Simulation summary

revTPSS predicts that TaMoS2Te2 [P-6m2, #187] has a DOS near E_F (about ±0.2 eV) of 0.575 states/eV per atom.
In experiments on unstrained Cs3Sb (DO3, Fm-3m), the band gap is 1.6 eV. HSE06@PBE predicts that cubic cesium antimonide [Fm-3m, #225] (-3% uniaxial deformation along [110]) has a computed electronic band gap of 1.15 eV.
Experiment gives unstrained PbTiO3 (tetragonal, P4mm) a highest zone-centre phonon of 794 cm⁻¹ (single crystal, A1(LO3) mode, Raman). GGA-PBE gives tetragonal lead titanate (-2.25% uniaxial deformation along [001]) (remark: without LO-TO splitting) a highest-frequency Γ mode without LO–TO splitting of 740 1/cm.
r2SCAN+rVV10 predicts that ordered Hf0.25Ti0.75Si2 [Amm2, #38] ((100) biaxial strain, ε = -1%) has a DOS near E_F (about ±0.4 eV) of 0.243 states/eV per atom.
vdW-DF2 predicts that ordered Ge0.5Si0.5O2 [Cmmm, #65] ((001) biaxial strain, ε = +0.8%) has an energy relative to the unstrained structure of 1.193 meV per atom and an average of the two in-plane principal stresses (tension taken as positive) of 2.490 GPa.
GGA-PBE gives MoNi2Si6 [P-3m1, #164] (P = 5 GPa) a computed electronic band gap of 0.00 eV.
r²SCAN predicts that La2ScAlO6 [P4/mmm, #123] has a lattice parameter a of 3.950 Å, a c lattice constant of 7.762 Å, a mass density of 6.113 g/cc, a mean NN distance of 2.075 Å, a shortest Sc nearest-neighbour distance of 1.975 Å and a distance from scandium to the furthest atom in its first coordination sphere of 2.068 Å.
When unstrained PdAs2 (pyrite, Pa-3) is measured, the density is 7.93 g/cm³ (single crystal, calculated from the measured unit cell). PBE+D3(BJ) predicts that PdAs2 (palladium diarsenide) [I4/mmm, #139] ((001) biaxial strain, ε = +1.2%) has a lattice parameter a of 3.025 Å, a c lattice constant of 11.25 Å, a mass density of 8.270 g/cc, a mean NN distance of 2.707 Å, a shortest Pd nearest-neighbour distance of 2.707 Å and a distance from palladium to the furthest atom in its first coordination sphere of 3.025 Å.